First-principles data

r²SCAN gives TlAlV2O8 [C2/m] a magnetization M of 0.00 Bohr magnetons per atom. r²SCAN+rVV10 predicts that RbRh2H7 [Cmmm] has a magnetization M of 0.00 Bohr magnetons per atom. r²SCAN gives PtAuAl4 [P4/mmm] a magnetization M of 0.00 Bohr magnetons per atom. r²SCAN+U gives Li9Cr2F15 [P-3] (remark: the magnetic order is undecided) a magnetization M of 0.23 Bohr magnetons per atom.